Q: What does r2SCAN meta-GGA give for the (0001) surface of NbNi3 in R-3m (6.4 Å film)?
A: The density of states within about 0.2 eV of the Fermi level is 0.640 states/eV per atom.

Q: What does rVV10 give for the magnesium boride MgB4 in Pnma?
A: The theoretical widest gap near the Fermi level is 0.408 eV and the theoretical gap between filled and empty levels is 0.408 eV.

Q: What does HSE06 hybrid DFT give for CaMg4Sn3 in P4/mmm?
A: The formation energy is -0.32 eV per atom.

Task: estimate the SevenNet-l3i5 (machine-learned potential) result for Hf2N2O in P21/m.
Answer: volume 12.5 Å³ per atom

Q: What does r2SCAN meta-GGA give for Ru replacing Co (RuCo) in intermetallic CoPt9Pd2 in P4/mmm (on 1 of 4 sublattice sites) (remark: not the ground state)?
A: The density of states within about 0.4 eV of the Fermi level is 1.229 states/eV per atom, the spin polarisation near the Fermi level is -5.40 % and the largest spin moment on one atom is 2.335 μB.

Task: estimate the HSE06 hybrid DFT result for a neutral Sn interstitial in CuIn2Sn2 in C2/c (30-atom cell, from the pure elements) (remark: doubtful: it includes the strain energy of another functional's geometry).
Answer: formation energy 1.42 eV

Task: estimate the GGA-PBEsol result for the (010) face of ordered In0.5Al0.5N in Pna21 (13.3-Å-thick slab).
Answer: electron affinity 4.31 eV

Task: estimate the GAM result for Zn replacing In (ZnIn) (next to 1 As and 3 Sb) in In2Al4AsSb5 in P1 (on 1 of 4 sublattice sites) (remark: doubtful: it includes the strain energy of another functional's geometry).
Answer: substitution energy 0.43 eV